Relaxed structures from a DFT study of Ru(EtCp)2 adsorbed on a free monolayer of WS2

They can include metastable forms and reference structures, such as a clean host or a free molecule. Learned potentials proposed many of the starting structures, and made any amorphous part.

A slab (C14H18RuS32W16), relaxed in r2SCAN+rVV10 with the first atom held:
81
Lattice="12.6823 0 0 -6.3411 10.9832 0 0 0 27" pbc="T T F"
S 1.585 0.915 5
S 4.752 0.911 4.996
S 7.927 0.91 4.994
S 11.098 0.912 4.998
S 0.001 3.656 4.997
S 3.17 3.658 4.999
S 6.34 3.657 4.994
S 9.51 3.657 4.993
S -1.586 6.403 4.993
S 1.585 6.402 4.995
S 4.756 6.404 4.996
S 7.925 6.404 4.995
S -3.172 9.151 4.995
S -0.001 9.15 4.995
S 3.171 9.151 4.995
S 6.341 9.15 4.998
W -0.001 1.828 6.562
W 3.17 1.828 6.562
W 6.341 1.824 6.554
W 9.511 1.826 6.557
W -1.586 4.571 6.555
W 1.585 4.573 6.561
W 4.755 4.573 6.559
W 7.926 4.573 6.557
W -3.171 7.32 6.555
W 0.001 7.319 6.555
W 3.168 7.32 6.556
W 6.342 7.319 6.559
W -4.756 10.066 6.559
W -1.586 10.064 6.558
W 1.585 10.064 6.558
W 4.755 10.065 6.56
S 1.585 0.912 8.124
S 4.757 0.911 8.121
S 7.925 0.912 8.12
S 11.095 0.912 8.124
S 6.343 3.649 8.115
S -0.003 3.66 8.124
S 3.172 3.659 8.125
S 9.509 3.656 8.117
S -1.584 6.403 8.111
S 1.584 6.405 8.121
S 4.751 6.407 8.117
S 7.931 6.404 8.121
S -3.171 9.149 8.121
S -0.001 9.148 8.12
S 3.169 9.149 8.121
S 6.341 9.15 8.122
H 6.252 5.362 10.194
H -2.646 5.297 10.494
H -1.586 7.52 10.838
H 7.094 7.852 10.843
H 4.589 8.001 10.924
H -3.323 7.768 11.019
H 9.458 2.74 11.127
C 6.22 5.274 11.267
H 5.34 9.54 11.365
C -2.794 4.91 11.49
C -2.359 7.884 11.518
H 5.791 3.099 11.592
C 5.213 8.499 11.67
H -2.185 8.949 11.678
C 9.583 3.555 11.824
C 6.565 7.793 11.8
C 5.973 4.08 12.007
C 6.41 6.357 12.181
Ru 7.954 4.836 12.512
H 7.189 8.311 12.535
H 4.672 8.484 12.618
C -2.709 5.673 12.698
C -2.333 7.117 12.834
C 9.48 3.469 13.246
H -1.327 7.178 13.266
C 6.011 4.417 13.394
C 6.279 5.818 13.5
H -3.001 7.59 13.56
H 9.261 2.578 13.813
C 9.716 4.772 13.781
H 5.864 3.735 14.218
H 6.365 6.378 14.419
H 9.712 5.038 14.828

A slab (C14H18RuS32W16), relaxed in r2SCAN+rVV10 with the first atom held:
81
Lattice="12.6823 0 0 -6.3411 10.9832 0 0 0 27" pbc="T T F"
S 1.585 0.915 5
S 4.755 0.915 5.001
S 7.925 0.912 5.001
S 11.097 0.914 5
S 0.001 3.659 5
S 3.169 3.66 5.002
S 6.338 3.659 5
S 9.511 3.658 4.997
S -1.585 6.406 4.998
S 1.586 6.406 5.003
S 4.754 6.406 5.002
S 7.925 6.406 4.997
S -3.171 9.153 4.998
S 0.001 9.151 5.001
S 3.169 9.15 5.002
S 6.34 9.151 4.999
W -0.001 1.829 6.563
W 3.17 1.829 6.564
W 6.341 1.829 6.563
W 9.511 1.828 6.561
W -1.586 4.574 6.559
W 1.584 4.575 6.564
W 4.755 4.575 6.563
W 7.925 4.575 6.559
W -3.171 7.321 6.559
W 0 7.321 6.563
W 3.17 7.321 6.566
W 6.341 7.321 6.562
W -4.757 10.067 6.562
W -1.584 10.067 6.562
W 1.585 10.066 6.565
W 4.755 10.067 6.562
S 1.584 0.913 8.127
S 4.756 0.913 8.127
S 7.927 0.915 8.127
S 11.096 0.913 8.125
S -0.002 3.661 8.126
S 3.17 3.66 8.127
S 6.339 3.66 8.124
S 9.511 3.66 8.119
S -1.587 6.403 8.12
S 1.584 6.406 8.128
S 4.758 6.406 8.128
S 7.927 6.404 8.121
S -3.169 9.153 8.12
S -0.002 9.151 8.128
S 3.171 9.152 8.128
S 6.339 9.152 8.124
H 7.898 4.56 10.406
H -4.675 8.221 10.357
H -2.036 4.856 10.722
H -1.964 7.574 10.723
H 10.116 2.385 10.824
H -0.84 2.688 11.063
H -1.816 9.254 11.187
C -4.597 8.222 11.432
C 10.849 2.844 11.492
C 7.966 4.591 11.483
C -1.997 8.247 11.586
C -2.13 4.334 11.681
H 5.822 4.702 12.121
H 0.077 7.84 12.057
H 5.943 8.287 12.085
C 9.184 4.553 12.236
C -3.373 8.202 12.175
H -1.384 4.774 12.348
C 6.99 8.26 12.348
H 10.803 2.315 12.446
C 6.866 4.662 12.391
C -0.888 7.888 12.565
Ru 8.12 6.423 12.655
H -1.081 6.92 13.03
H -0.807 8.632 13.36
C 8.82 4.601 13.622
C -3.728 8.221 13.563
C 7.396 4.667 13.718
C 7.529 8.257 13.669
H -3.036 8.213 14.392
H 9.511 4.581 14.451
H 6.821 4.713 14.63
H 6.962 8.279 14.587

A slab (C14H18RuS32W16), relaxed in r2SCAN+rVV10 with the first atom held:
81
Lattice="12.6823 0 0 -6.3411 10.9832 0 0 0 27" pbc="T T F"
S 1.585 0.915 5
S 4.756 0.917 4.999
S 7.925 0.917 4.999
S 11.096 0.915 5.001
S -0.001 3.661 5.001
S 3.17 3.662 5.001
S 6.341 3.662 5.002
S 9.51 3.663 5.001
S -1.588 6.406 5
S 1.583 6.405 4.999
S 4.757 6.406 5.002
S 7.924 6.408 5.004
S -3.173 9.152 4.999
S -0.002 9.152 4.997
S 3.17 9.153 4.999
S 6.338 9.152 5.003
W 0 1.831 6.562
W 3.171 1.831 6.562
W 6.341 1.831 6.564
W 9.509 1.831 6.562
W -1.586 4.576 6.563
W 1.584 4.576 6.563
W 4.755 4.576 6.565
W 7.925 4.577 6.565
W -3.171 7.322 6.563
W -0.002 7.322 6.561
W 3.168 7.32 6.559
W 6.339 7.324 6.567
W -4.758 10.068 6.562
W -1.586 10.069 6.559
W 1.582 10.069 6.559
W 4.753 10.068 6.565
S 1.587 0.916 8.125
S 4.755 0.914 8.125
S 7.926 0.914 8.126
S 11.096 0.922 8.122
S -0.001 3.66 8.127
S 3.169 3.66 8.126
S 6.34 3.661 8.128
S 9.511 3.661 8.127
S -1.585 6.407 8.125
S 1.584 6.407 8.124
S 4.75 6.407 8.127
S 7.927 6.407 8.127
S 3.162 9.147 8.119
S -3.169 9.155 8.12
S -0.002 9.153 8.124
S 6.34 9.156 8.131
H 4.349 10.196 10.261
H 6.284 7.157 10.532
H -4.522 9.209 10.675
H -3.289 7.021 10.803
H 0.465 0.389 10.86
H -2.175 8.383 10.987
H -0.494 1.81 11.207
C 4.289 10.261 11.335
C -3.018 7.862 11.447
C 6.34 7.302 11.601
C -4.21 8.8 11.643
C -0.058 0.912 11.667
H 2.521 8.973 11.822
C 11.517 0.036 12.163
C 3.323 9.611 12.162
H 1.767 1.885 12.314
C 7.313 8.106 12.278
H -3.911 9.654 12.257
H 4.634 6.068 12.367
H -2.686 7.452 12.403
C 5.468 6.723 12.572
C 0.933 1.329 12.745
Ru 5.317 8.896 12.673
H 1.332 0.454 13.261
H 0.458 1.968 13.492
C 3.611 9.96 13.516
C 4.749 10.825 13.517
C 7.032 8.011 13.68
C 5.897 7.162 13.862
H 11.548 0.276 14.392
H 3.064 9.631 14.387
H 7.592 8.499 14.465
H 5.445 6.897 14.805

A slab (C14H18RuS32W16), relaxed in r2SCAN+rVV10 with the first atom held:
81
Lattice="12.6823 0 0 -6.3411 10.9832 0 0 0 27" pbc="T T F"
S 1.585 0.915 5
S 4.758 0.916 4.998
S 7.928 0.916 4.999
S 11.098 0.913 5.002
S 0 3.659 5
S 3.172 3.66 5
S 6.343 3.66 5.001
S 9.512 3.66 5.001
S -1.586 6.405 4.999
S 1.585 6.403 4.997
S 4.759 6.405 5
S 7.926 6.407 5.002
S -3.171 9.152 4.999
S 0 9.151 4.996
S 3.173 9.152 4.998
S 6.341 9.152 5.003
W 0.001 1.829 6.563
W 3.173 1.83 6.561
W 6.343 1.83 6.563
W 9.512 1.829 6.563
W -1.584 4.574 6.562
W 1.586 4.574 6.562
W 4.757 4.574 6.563
W 7.927 4.575 6.564
W -3.169 7.321 6.563
W 0.001 7.32 6.559
W 3.17 7.319 6.557
W 6.341 7.322 6.566
W -4.755 10.067 6.563
W -1.584 10.068 6.559
W 1.584 10.067 6.559
W 4.756 10.066 6.566
S 1.59 0.916 8.124
S 4.757 0.913 8.124
S 7.928 0.912 8.126
S 11.097 0.918 8.125
S 0.001 3.66 8.126
S 3.172 3.659 8.125
S 6.342 3.66 8.127
S 9.513 3.66 8.127
S -1.582 6.405 8.123
S 1.586 6.406 8.123
S 4.752 6.405 8.124
S 7.929 6.406 8.125
S 3.163 9.145 8.118
S -3.166 9.154 8.121
S 0 9.151 8.122
S 6.343 9.152 8.131
H 4.405 10.055 10.301
H 6.265 6.967 10.53
H -4.461 8.914 10.692
H 0.618 0.1 10.826
H -3.301 6.681 10.827
H -2.15 8.016 10.978
H -0.268 1.572 11.148
C 4.386 10.128 11.376
C -2.999 7.521 11.456
C 0.135 0.669 11.627
C 6.328 7.092 11.601
C -4.161 8.494 11.658
H 2.569 8.942 11.935
H 2.018 1.569 12.208
C 3.415 9.538 12.241
C 5.34 10.843 12.168
C 7.338 7.838 12.29
H -3.834 9.336 12.274
H 4.562 5.934 12.351
H -2.661 7.114 12.412
C 5.427 6.543 12.564
C 1.165 1.072 12.673
Ru 5.383 8.719 12.695
H 1.531 0.197 13.214
H 0.737 1.76 13.404
C 4.948 10.682 13.538
C 3.766 9.881 13.582
C 7.052 7.738 13.69
C 5.877 6.943 13.859
H 11.799 0.115 14.393
H 7.635 8.186 14.482
H 3.231 9.59 14.473
H 5.412 6.688 14.799

A slab (C14H18RuS32W16), relaxed in r2SCAN+rVV10 with the first atom held:
81
Lattice="12.6823 0 0 -6.3411 10.9832 0 0 0 27" pbc="T T F"
S 1.585 0.915 5
S 4.751 0.915 5.002
S 7.922 0.913 4.999
S 11.092 0.912 4.997
S -0.003 3.66 4.997
S 3.166 3.66 5.002
S 6.337 3.659 4.999
S 9.508 3.659 4.997
S -1.589 6.407 4.998
S 1.582 6.405 5
S 4.753 6.405 4.999
S 7.925 6.407 4.998
S -3.173 9.152 5
S -0.004 9.152 5
S 3.167 9.151 5
S 6.339 9.152 4.999
W -0.005 1.827 6.557
W 3.166 1.831 6.566
W 6.338 1.829 6.563
W 9.508 1.829 6.56
W -1.59 4.576 6.558
W 1.581 4.575 6.564
W 4.752 4.575 6.562
W 7.924 4.576 6.559
W -3.173 7.321 6.563
W -0.004 7.321 6.561
W 3.169 7.321 6.562
W 6.34 7.321 6.56
W -4.758 10.066 6.562
W -1.589 10.066 6.563
W 1.582 10.066 6.562
W 4.753 10.066 6.562
S 1.577 0.913 8.124
S 4.754 0.913 8.125
S 7.925 0.913 8.124
S 11.093 0.914 8.123
S -0.011 3.654 8.117
S 3.167 3.663 8.13
S 6.34 3.662 8.121
S 9.508 3.66 8.123
S -1.588 6.404 8.125
S 1.582 6.41 8.122
S 4.757 6.407 8.123
S 7.924 6.405 8.124
S -3.174 9.152 8.126
S -0.003 9.151 8.126
S 3.168 9.151 8.126
S 6.338 9.151 8.124
H 1.069 4.705 10.324
H 3.085 1.701 10.449
H 5.04 3.673 10.744
H 6.171 1.422 10.752
H 3.631 5.757 10.77
H 7.337 2.725 11.016
H 2.737 7.214 11.133
C 6.471 2.213 11.443
C 1.09 4.766 11.4
C 3.127 1.784 11.525
C 3.168 6.314 11.592
C 5.317 3.188 11.686
H -0.693 3.554 12.01
H 5.059 7.236 12.109
H 1.359 0.58 12.193
C 2.063 5.485 12.165
C 4.119 2.507 12.262
C 0.157 4.157 12.293
C 2.214 1.188 12.448
H 6.781 1.737 12.376
H 5.646 3.983 12.36
C 4.23 6.725 12.602
Ru 2.148 3.355 12.669
H 4.627 5.852 13.123
H 3.82 7.404 13.352
C 1.723 5.306 13.545
C 0.551 4.49 13.624
C 3.808 2.348 13.652
C 2.637 1.537 13.767
H 2.258 5.719 14.386
H 4.373 2.767 14.471
H 0.054 4.184 14.531
H 2.158 1.24 14.686

A slab (C14H18RuS32W16), relaxed in r2SCAN+rVV10 with the first atom held:
81
Lattice="12.6823 0 0 -6.3411 10.9832 0 0 0 27" pbc="T T F"
S 1.585 0.915 5
S 4.758 0.916 5.001
S 7.927 0.916 5.005
S 11.096 0.915 5.004
S 0 3.66 4.998
S 3.172 3.661 4.999
S 6.341 3.661 5.003
S 9.51 3.66 5.002
S -1.586 6.407 4.995
S 1.587 6.408 4.996
S 4.756 6.408 5
S 7.926 6.406 4.998
S -3.171 9.155 4.999
S 0.001 9.156 4.999
S 3.171 9.154 5.003
S 6.341 9.155 5.001
W 0 1.831 6.563
W 3.171 1.829 6.561
W 6.341 1.831 6.566
W 9.512 1.831 6.567
W -1.586 4.576 6.56
W 1.585 4.578 6.559
W 4.756 4.577 6.563
W 7.927 4.577 6.565
W -3.171 7.324 6.558
W 0.001 7.323 6.557
W 3.17 7.323 6.562
W 6.343 7.324 6.56
W -4.755 10.069 6.563
W -1.585 10.068 6.562
W 1.586 10.068 6.565
W 4.756 10.068 6.566
S 1.586 0.917 8.126
S 4.755 0.914 8.127
S 7.926 0.915 8.13
S 11.099 0.916 8.129
S 0 3.663 8.123
S 3.169 3.657 8.119
S 6.34 3.663 8.129
S 9.513 3.664 8.128
S -1.586 6.409 8.114
S 1.583 6.408 8.122
S 4.76 6.412 8.121
S 7.928 6.409 8.125
S -3.17 9.152 8.125
S -0.001 9.151 8.124
S 3.17 9.15 8.129
S 6.343 9.152 8.126
H 3.277 5.418 10.246
H -0.192 7.018 10.462
H 1.397 3.527 10.823
H -2.15 5.519 10.871
H 3.576 2.294 10.975
H 1.432 9.097 11.024
H -0.708 4.52 11.072
C 3.296 5.476 11.322
H 2.222 1.24 11.401
C 0.102 7.343 11.449
C -1.615 4.87 11.569
C 2.781 2.127 11.706
H 4.608 7.249 11.711
C 0.962 8.445 11.745
C 1.867 3.352 11.797
H -2.251 4.005 11.766
C 4.003 6.442 12.097
C 2.617 4.578 12.205
H 1.055 3.16 12.505
Ru 1.87 6.616 12.516
H 3.254 1.92 12.668
C -0.315 6.741 12.679
C -1.283 5.61 12.857
C 1.08 8.536 13.165
H -2.208 6.009 13.29
C 2.915 5.001 13.54
C 3.765 6.15 13.475
H -0.879 4.914 13.599
C 0.299 7.486 13.738
H 1.658 9.267 13.709
H 4.158 6.698 14.318
H 2.557 4.528 14.442
H 0.177 7.288 14.792

The free adsorbate (C14H18Ru), relaxed in r2SCAN+rVV10:
33
C14H18Ru
Ru -0.015 -1.206 0.257
C 1.992 -1.394 -0.567
C 1.977 -0.321 0.384
C 2.33 1.112 0.133
C 2.215 1.526 -1.329
C 1.622 -0.888 1.65
C 1.422 -2.293 1.482
C 1.651 -2.605 0.109
H 2.221 -1.303 -1.617
H 1.687 1.744 0.752
H 3.355 1.291 0.479
H 2.945 1.001 -1.947
H 2.39 2.596 -1.447
H 1.222 1.292 -1.717
H 1.527 -0.34 2.576
H 1.148 -2.993 2.256
H 1.58 -3.583 -0.341
C -1.929 -0.567 1.066
C -1.556 0.315 0
C -1.405 1.798 0.1
C -2.732 2.525 -0.132
C -1.47 -0.478 -1.19
C -1.783 -1.833 -0.859
C -2.068 -1.887 0.539
H -2.081 -0.274 2.094
H -1.012 2.053 1.088
H -0.666 2.14 -0.629
H -3.478 2.212 0.6
H -3.127 2.3 -1.124
H -2.607 3.606 -0.052
H -1.215 -0.108 -2.172
H -1.802 -2.666 -1.544
H -2.339 -2.769 1.098
